Calculated properties

alpha-Al2O3 (R-3c), C on O's site next to interstitial Cu, charge +1, spin 1, about C1 symmetry, nucleus: O with 4 Al at 1.92 to 2.07 Å and 1 Cu at 2.10 Å, 2.8 Å from the atom with the most spin; HSE06; principal component of A(¹⁷O) with the smallest absolute value -14.7 MHz; ¹⁷O A-tensor eigenvalue of intermediate magnitude -15.6 MHz; ¹⁷O HFC principal value A_ii (greatest in magnitude) -29.7 MHz; A_iso^core(¹⁷O) 3.78 MHz
(101)-oriented alpha-cristobalite SiO2 with 4.9 Q3 Si-OH surface sites per nm², band of the torsion of OH bonded to Hf (one mode per cell) at the reacting site before the step Hf-O-H* + Zr(NMe2)4 → Hf-O-Zr(NMe2)3* + HNMe2 (earlier: HfCl4 binds at O-H and loses Cl as HCl, then H2O replaces the grafted group's Cl with OH, releasing HCl (three times)), 1.6 nm² cell; PBEsol (remark: not checked against measurements; less sure, as it couples to atoms that were held); integrated IR absorption intensity per cell, polarised along the surface normal 12 km/mol
ZrSi2 (Cmcm, no. 63), vacancy-mediated Mg diffusion, on Si's site, paired with a vacancy of Si, axes c < a < b; PBEsol on r2SCAN geometries (remark: the same calculation in r2SCAN missed its lab check); activation energy for diffusion with a frozen-in vacancy concentration 1.20 eV
uncovered (110) surface of TiO2 with the rutile structure, ordered monolayer of the phosphonic acid C11H25O3P (R-PO(OH)2 → RPO3H* + H*, R = undecyl, H* on a surface anion), 5.23 molecules per nm², 2 per cell; BEEF-vdW on rev-vdW-DF2 geometries (remark: this kind of calculation missed its lab check; sensitive to the slab's thickness; such changes were mostly too negative; not every molecule is bonded to the surface; protons moved, so the layer isn't quite the equation's product); WF shift vs. uncoated substrate (flat-band vacuum-level step) -1.49 eV
rhombohedral LaAlO3 (R-3c), Hf on Al's site next to a vacancy of La, in its lowest form at each charge; HSE06 (remark: rough, as the host's stress is far from linear; the supercell may bias an open shell's anisotropy; not checked against measurements); ∂E^f/∂ε_biax, (001) plane, tensile ε > 0, q = -1, E_F = VBM -199 meV/%; strain sensitivity of the defect formation energy under [100] uniaxial tensile stress, signed minimum over orientations (q = -1, Fermi level at VBM) -171 meV/%; max. dE_f/dε over orientations (uniaxial stress ∥ [100], tensile ε > 0, q = -1, E_F = E_VBM) 25 meV/%
clean (111) surface of germanium in its 2×2 adatom reconstruction, reaction SiHCl3(g) → SiCl3* + H* (dissociative adsorption; SiCl3 goes to the Ge rest atom and H to the Ge adatom) at an adatom and the nearest rest atom (bare Ge and bare Ge), 1.66 nm² cell; r2SCAN+rVV10; ΔE_ZPE of the intrinsic activation barrier (adsorbed state → TS) -0.03 eV; ZPE(TS) − ZPE(separated reactants) -0.03 eV; ZPE contribution to the adsorption energy of the precursor state before reaction 0.00 eV; ZPE(product) − ZPE(separated reactants) -0.03 eV
underdense amorphous InGaZnO4 of density 5.24 g/cm³, In atom (with a share of the trapped electrons; neighbours O at 2.14, 2.14, 2.14 and 2.61 Å; nearest metal In at 2.86 Å; 1.62 Å from the defect) at an O vacancy with one H 2.6 Å away (charge -1; as H on metal; the missing O was bonded to 2 In and 2 Zn; the metals nearest to the vacant site are In at 1.6 Å, In at 2.0 Å, Zn at 2.2 Å, Zn at 2.3 Å and Ga at 3.4 Å); r2SCAN ΔSCF (remark: not checked against measurements; a learned potential made the glass; metals trap two of the electrons, and in HSE06 such forms are almost never as stable as charge +1; without the cell's charged background, about 0.2 eV higher per unit of positive charge); In 3d core-level shift (CLS) from the mean In binding energy in the pristine film -0.79 eV
reaction Ru(EtCp)(dmpd)* + O* → Ru(cyclo[C(CH2CH3)CCHCHCH])(dmpd)* + OH* on Ru(10-15) precovered with 5.9 O per nm², 1.69 nm² cell, dmpd: 2,4-dimethylpentadienyl; RPBE//rev-vdW-DF2 (remark: the layer rearranges into a higher form than its reference, and a lower one may exist; the barrier may be far too high, as the path may not begin at the reactant's lowest pose; the search may have missed a lower arrangement of the layer); activation energy relative to the separately adsorbed reactants 2.45 eV
interstitial O in amorphous In-Ga-Zn oxide (In:Ga:Zn = 2:1:1); r2SCAN (remark: a learned potential made the glass; not checked against measurements; it may sooner change its charge at most sites; a lower hop is often missed); standard deviation over sites of the lowest single-hop barrier (charge -2, the spare oxide ion moves on) 0.31 eV; standard deviation over sites of the lowest single-hop barrier (charge 0, the O-O bond passes to another pair of O) 0.25 eV
rutile-phase GeO2 (space group P42/mnm) with 2.08% of the Ge atoms replaced by Zr (7.5×10²⁰ cm⁻³), periodic array of neutral dopants, at the undoped r2SCAN lattice, no spin-orbit coupling; LAK on r2SCAN geometries (remark: not checked against measurements); centroid of the lowest Zr d-derived conduction-band level above the VBM 4.52 eV; low-energy edge of the lowest zirconium d level in the conduction band above the valence-band edge 4.45 eV; upper edge of the lowest Zr d-derived band in the conduction band, above the VBM 4.58 eV; electron filling of the lowest Zr d-derived level in the conduction band 0.0 %; share on Zr of the lowest Zr d level in the conduction band 60 %
isolated Re adatom on the clean (001) surface of tetragonal β-Mo2N-type W2N; rev-vdW-DF2 (remark: the same calculation in r2SCAN+rVV10 missed its lab check on metal adatoms; functionals disagree on its spin; the surface is metastable, as it has a lower form; one such structure, met by chance); adsorption energy referenced to the free atom, for the incorporated or reconstructed state -7.177 eV
monoclinic ZrO2 (P2_1/c, no. 14), Cu on the Zr site, net spin 2 μB at charge +1 and 1 μB at charge 0; HSE06 + one-dimensional multiphonon theory (remark: the same atoms are lower as another defect; the host also self-traps holes; from an extrapolated curve; near or past the s-wave limit, so it only shows fast capture; such values missed their lab check badly, and real capture can be far faster); direct MPE hole capture cross section at 300 K (initial charge 0) 4.7e-15 cm²; direct MPE hole capture cross section at 450 K (initial charge 0) 5.3e-15 cm²; direct multiphonon rate coefficient for hole capture at T = 300 K into the defect with initial charge q = 0 3e-08 cm³/s; thermal activation energy of σ_p near 300 K, hole capture by the defect in charge state 0 0.01 eV
tetragonal SrTiO3(001) with a TiO2 top layer, initially bare, after 2.5 HBr per nm² are adsorbed, 1.21 nm² cell; r2SCAN+rVV10 (remark: a rebuilt layer, which a real surface needn't reach); vacuum-referenced VBM of the slab's upper half -7.14 eV; lowest unoccupied eigenvalue of the upper half of the slab, aligned to the vacuum level -4.88 eV
tetragonal (P42/nmc) Hf0.5Zr0.5O2 with Si on 6.25% of the cation sites and uncompensated vacancies on 1.56% of the O sites, stress-free, one quasi-random Hf15Zr15Si2O63 cell; LDA (remark: the same calculation in r2SCAN+rVV10 missed its lab check; the tetragonal cell is distorted, and is tetragonal only on average); ΔE relative to the polar Pca2_1 phase -20.3 meV per formula unit
RuSi (Pm-3m, no. 221), vacancy-mediated Ag diffusion, on Si's site, paired with a vacancy of Si, rich limits set by the pure elements or spontaneous vacancies, ignoring other compounds; r2SCAN (remark: this method missed its lab check; may not be converged with the cell's size; diffusion in real samples may be far faster); Ru-rich activation energy for diffusion via equilibrium vacancies 2.70 eV; Si-rich activation energy for diffusion via equilibrium vacancies 2.97 eV
Ta substituting for Ru at the Σ3 (111)[1-10] symmetric tilt grain boundary in CsCl-type RuAl, 3.24 solute atoms per nm²; LAK + Landauer transport (remark: the same calculation in r2SCAN missed its lab check on pure metals' clean boundaries; may not be converged); solute contribution to the specific grain boundary resistance 0.6 fΩ m²; AR 2.13 fΩ m²; mean electron reflectivity 74.7 %; ballistic Landauer conductance per unit area 0.3510 ×10¹⁵ S/m²
near-surface N diffusion into the Al-terminated Al3Ta(110) slab, the most weakly bound atom of an adsorbed layer of 4.3 N atoms/nm² (3 per cell), with the others left on the surface, from its most stable site on the surface to that up to 2.15 Å deep; BEEF-vdW on rescaled rev-vdW-DF2 geometries (remark: not checked against measurements); overall ΔE‡ (no ZPE correction) 1.15 eV
the aqueous cleavage of the Si-Ge bond of SiH(GeH3)2-GeH3 (a cluster model of SiGe) by OH⁻ with N(CH3)4⁺, 3 further explicit waters, etchant at 1 mol/L, its parts already together, associative path; ωB97M-V/SMD//B3LYP-D4 (remark: this method missed its lab check; ωB97M-V's barriers for Ge and SiGe are far above those from measured etch rates); free energy of activation ΔG_act (25 °C, max. rise from reactants or any prior minimum) 47.1 kJ/mol; common logarithm of the transition-state theory (TST) rate per bond per second with 1 molar pre-associated etchant at 25 °C 4.5
zinc-blende SiC, Cu on the Si site, 3C polytype, charge +1, spin 1, about C3v symmetry, nucleus: C with 4 Si at 1.89 Å, 4.73 Å from the atom with the most spin, mean of 3 alike; HSE06; ¹³C hyperfine tensor eigenvalue with the smallest absolute value 2.07 MHz; ¹³C hyperfine principal value A_2 (intermediate in magnitude) 2.09 MHz; A(¹³C) principal value (largest in magnitude) 6.95 MHz; part of the ¹³C hyperfine constant a_iso due to core-electron spin polarization -1.62 MHz
amorphous In-Ga oxide (In:Ga = 1:1), H atom (neighbours Ga at 1.60 Å (which has 3 O), Ga at 1.97 Å (5 O); nearest O at 2.47 and 2.49 Å) at an O vacancy with one H 2.1 Å away (charge -1; as H on metal; the missing O was bonded to 3 Ga; the metals nearest to the vacant site are Ga at 1.7 Å, In at 1.7 Å, Ga at 2.7 Å, Ga at 3.3 Å and Ga at 3.4 Å); HSE06 on r2SCAN geometries (remark: such values missed their lab check, which had only other elements; a learned potential made the glass; metals trap two of the electrons, and in HSE06 such forms are almost never as stable as charge +1; includes a lasting rearrangement of the glass); nuclear quadrupole coupling constant C_Q of ²H 0.079 MHz; quadrupolar asymmetry 0.18
the gas-phase ligand exchange Ru(acac)2(CO)2 + AlH3 → RuH(acac)(CO)2 + AlH2(acac), acac: acetylacetonate; PBE0-D3(BJ)//ωB97X-D3(BJ) (remark: not checked against measurements); heat of reaction ΔH at 298 K -205.7 kJ/mol
ordered Hf0.5Zr0.5O2 (Pc, no. 7), pair made of F on the O site and Sc on the Hf site, polar orthorhombic phase, Hf and Zr in alternate (001) planes, charge -1, spin 1/2, on the O site with 2 Hf and 1 Zr at a mean 2.11 Å, about C1 symmetry, nucleus: O with 2 Hf at 2.03 to 2.16 Å and 1 Zr at 2.12 Å, 3.51 Å from the atom with the most spin; DD-PBE0 on HSE06 geometries; isotropic ¹⁷O hyperfine constant A_iso -22.1 MHz; ¹⁷O dipolar hyperfine coupling T (A∥ = a_iso + 2T) -3.38 MHz; ¹⁷O quadrupolar coupling constant C_Q 1.70 MHz; Voronoi spin population of the atom 0.052 electrons
an O vacancy in amorphous In-Mg oxide (In:Mg = 5:1), mean over sites, Fermi level at the conduction band minimum, against ½O2; HSE06 (remark: a learned potential made the glass; not checked against measurements); formation energy in charge state +2 2.18 eV
antipolar Pbca phase of Hf0.5Zr0.5O2 with Sr substituted on 6.25% of the cation sites and 3.12% of the O sites vacant for charge compensation, clamped to the polar phase's (111) plane at 0% biaxial strain, in its own lowest orientation, one quasi-random Hf15Zr15Sr2O62 cell; r2SCAN+rVV10 (remark: not checked against measurements); relative energy with respect to the ferroelectric Pca2_1 film -22.3 meV per formula unit
ordered Mg0.5Zn0.5O (Pmc2_1, no. 26), Ba on the Mg site, an ordered alloy, with the pure elements as reservoirs; r2SCAN with HSE06 band edges (remark: not converged with the cell's size; not checked against measurements); formation energy with the Fermi level at midgap 1.62 eV; most stable charge state with the Fermi level at midgap 0.00 e
β-Si3N4(0001) with 6.0 NH2 and 6.0 NH per nm², N atom (in a molecule with no bond to the surface; bonded to 2 C and Mo; accepting an H bond from N; one of 2 alike) of intact adsorbed Mo(NtBu)2(NMe2)2, coverage 0.67 per nm²; PBEsol ΔSCF on r2SCAN+rVV10 geometries (remark: not checked against measurements); core-level N 1s binding-energy shift relative to N bonded to 2 C and Mo in gaseous Mo(NtBu)2(NMe2)2 -0.57 eV
Si4O5N2 on (001)-oriented Si, N atom (bonded to 1 H at 1.03 Å and 3 Si at 1.79 to 1.90 Å; bonded to the added H; 0.5 Å into the amorphous Si4O5N2 from the interface) at a regular Si-Si bond with added 2 H (charge +2; 0.6 Å into the Si from the interface) in a stack; HSE06 ΔSCF (remark: atoms' shifts narrowly missed their lab check; one small model of the interface); N 1s core-level shift relative to the same atom in the defect-free structure 2.95 eV
ferroelectric orthorhombic HfO2, migration of the S_O–V_O pair, path: the lowest for long-range travel along one line, charge 0; HSE06 (remark: a rival form or path lies close; not checked against measurements); volume of migration, defined as +∂E_m/∂p 12.0 Å³; biaxial strain sensitivity of the activation energy for migration, (001) plane, tension positive -117 meV/%; strain derivative of the migration barrier for uniaxial stress along [100] (tensile strain positive) -21 meV/%
amorphous In-Ga-O with In:Ga = 3:1, In atom (bonded to 6 O; 3.07 Å from the defect) at interstitial H (charge +1; as a hydroxyl; nearest metals In at 2.5 Å, In at 2.7 Å, In at 2.9 Å, In at 3.0 Å and In at 3.1 Å); LAK on r2SCAN geometries (remark: such values missed their lab check, which had only other elements; a learned potential made the glass); C_Q(¹¹⁵In) 134 MHz
amorphous In-Ga-Zn-O (In:Ga:Zn = 1:3:2), O atom (neighbours Ga at 1.88 Å (which has 5 O), Ga at 1.92 Å (5 O), Ga at 1.93 Å (5 O), In at 2.39 Å (6 O)), defect-free, quenched sample 8, 1 eV broadening, energy scale calibrated to ZnO's measured peak; r2SCAN with a full core hole (remark: not checked against measurements; a learned potential made the glass); absolute height of the 1st of 3 peaks in the oxygen K-edge absorption spectrum 1.26 Mb; O K-edge XAS peak cross-section (peak 2 of 3) 0.66 Mb; O K-edge XANES peak cross-section (peak 3 of 3) 0.86 Mb
V_S+NH defect near the interface of a-Al2O3 on single-layer MoS2, 1.5 Å into the monolayer MoS2 from interface 1; HISS (remark: one site in one model; shallow levels aren't counted; the passivant doesn't stay bonded at the defect); stable charge state with the Fermi level at the VBM of monolayer MoS2 2 e; stable charge state with the Fermi level at the conduction band minimum of monolayer MoS2 0.00 e
ferroelectric Pca2_1 ZrO2(001) film sandwiched between Mo(110) electrodes under short-circuit conditions, 8 cation planes thick, bcc Mo strained to fit the film, abrupt single-domain model, polarization counted from cubic fluorite, with 1/2 H added for each outermost cation at its top interface, polarized toward the top interface; TASK on r2SCAN+rVV10 geometries (remark: not checked against measurements); Φ_n(top interface) − Φ_n(stoichiometric top interface) -0.08 eV